Simulation summary

Within HSE06 (partly with r²SCAN force constants) + T-matrix and Boltzmann transport, Cl on C's site in 3C-SiC [F-43m] (charge +1, no free-carrier scattering, 1e20 defects/cm³) (remark: the same calculation in r2SCAN missed its lab check on dopants that give free carriers; may not be converged in the phonon mesh; from a small supercell, whose images affect the defect strongly) is found to have a lattice thermal conductivity κ$_{L}$ at 300 K in the mass-only approximation for defect scattering of 388 W/(m·K).